{"formula": "nickel silicide (Ni3Si8)", "sg": "#221", "xc": "GGA-PBEsol", "net magnetic moment [μB/atom]": 0.00}
{"formula": "KNaZnPb", "sg": "P21/m", "xc": "r2SCAN+rVV10", "net magnetic moment [μB/atom]": 0.00}
{"formula": "Ca-Zn-Ga compound Ca5Zn3Ga3", "sg": "#38", "xc": "r2SCAN+rVV10", "net magnetic moment [μB/atom]": 0.00}
{"formula": "Zr2NS", "sg": "P63/mmc", "xc": "r²SCAN", "net magnetic moment [μB/atom]": 0.00}
{"formula": "Sr2O4C", "sg": "#38", "xc": "r²SCAN", "net magnetic moment [μB/atom]": 0.00}
{"formula": "lithium strontium copper nitride (Li3Sr2Cu2N3)", "sg": "#65", "xc": "r²SCAN", "net magnetic moment [μB/atom]": 0.00}
{"formula": "molybdenum hydride (Mo2H3)", "sg": "#164", "xc": "r²SCAN", "net magnetic moment [μB/atom]": 0.00}
{"formula": "cesium cadmium bromide (Cs3CdBr5)", "sg": "#140", "xc": "r2SCAN+rVV10", "net magnetic moment [μB/atom]": 0.00}
{"formula": "Pt-Be compound PtBe2", "sg": "#225", "xc": "HSE", "net magnetic moment [μB/atom]": 0.00}
{"formula": "mercury molybdenum oxide (HgMoO4)", "sg": "#88", "xc": "r²SCAN", "net magnetic moment [μB/atom]": 0.00}
{"formula": "CH3NH3SnI3", "sg": "#6", "xc": "r2SCAN+rVV10", "net magnetic moment [μB/atom]": 0.00}
{"formula": "Na4P2Se6", "sg": "Cmce", "xc": "r2SCAN+rVV10", "net magnetic moment [μB/atom]": 0.00}
{"formula": "tantalum tin hydride (Ta3SnH2)", "sg": "#131", "xc": "r²SCAN", "net magnetic moment [μB/atom]": 0.00}
{"formula": "CrO(OH)", "sg": "Cmc21", "xc": "r2SCAN+rVV10", "net magnetic moment [μB/atom]": 0.00}
{"formula": "rhenium osmium nitride (Re3Os4N)", "sg": "#187", "xc": "r²SCAN", "net magnetic moment [μB/atom]": 0.00}
{"formula": "Mg-Pd-Sn compound MgPd2Sn2", "sg": "#164", "xc": "r²SCAN", "net magnetic moment [μB/atom]": 0.00}
{"formula": "potassium tungsten oxide (KW3O9)", "sg": "#191", "xc": "r²SCAN", "net magnetic moment [μB/atom]": 0.00}
{"formula": "Pd5AgSe", "sg": "P4/mmm", "xc": "r2SCAN+rVV10", "net magnetic moment [μB/atom]": 0.00}
{"formula": "Ca-Cu-Sn compound CaCu4Sn2", "sg": "#140", "xc": "r²SCAN", "net magnetic moment [μB/atom]": 0.00}
{"formula": "sodium lithium palladium hydride (Na2LiPdH6)", "sg": "#225", "xc": "r²SCAN", "net magnetic moment [μB/atom]": 0.00}
{"formula": "Na3PO4", "sg": "#11", "xc": "r²SCAN", "net magnetic moment [μB/atom]": 0.00}
{"formula": "ScSCl", "sg": "P3m1", "xc": "rev-vdW-DF2", "net magnetic moment [μB/atom]": 0.00}
{"formula": "ZnMnCa2Sb2F2", "sg": "#49", "xc": "r²SCAN", "net magnetic moment [μB/atom]": 0.00}
{"formula": "TlY2O2", "sg": "I4/mmm", "xc": "r²SCAN", "net magnetic moment [μB/atom]": 0.00}
{"formula": "Hf-Ir compound Hf3Ir", "sg": "#121", "xc": "GGA-PBEsol", "net magnetic moment [μB/atom]": 0.00}
{"formula": "MgP2O6", "sg": "#15", "xc": "r²SCAN", "net magnetic moment [μB/atom]": 0.00}
{"formula": "Sc2OCl2", "sg": "#164", "xc": "r2SCAN+rVV10", "net magnetic moment [μB/atom]": 0.00}
{"formula": "bismuth gold oxide (BiAuO2)", "sg": "#166", "xc": "r2SCAN+rVV10", "net magnetic moment [μB/atom]": 0.00}
{"formula": "sodium tin phosphide (NaSnP)", "sg": "#186", "xc": "r2SCAN+rVV10", "net magnetic moment [μB/atom]": 0.00}
{"formula": "La-Cu-Hg-Cd compound La2Cu3Hg6Cd8", "sg": "#166", "xc": "r²SCAN", "net magnetic moment [μB/atom]": 0.00}
{"formula": "TlB2N2", "sg": "Pmc21", "xc": "r2SCAN+rVV10", "net magnetic moment [μB/atom]": 0.00}
{"formula": "Y2PBr2", "sg": "#164", "xc": "r2SCAN+rVV10", "net magnetic moment [μB/atom]": 0.00}